Calculated properties

According to r²SCAN, intermetallic Ba2Au4In2Ga [I4/mmm] has a size of the Au NMR quadrupolar coupling C_Q of 369 MHz and a maximum gold nuclear quadrupole resonance (NQR) frequency of 187 MHz.
At the r²SCAN level, intermetallic MnAu6Zn12 [R-3] shows a size of the Au NMR quadrupolar coupling C_Q of 196 MHz and a maximum gold nuclear quadrupole resonance (NQR) frequency of 103 MHz.
According to r²SCAN, intermetallic La8Sc2In [C2/m] has a size of the In NMR quadrupolar coupling C_Q of 20.6 MHz and a maximum indium nuclear quadrupole resonance (NQR) frequency of 3.37 MHz.
According to r²SCAN, intermetallic Ti2IrGa3 [P6_3/mmc] has a size of the Ir NMR quadrupolar coupling C_Q of 149 MHz and a maximum iridium nuclear quadrupole resonance (NQR) frequency of 74.7 MHz.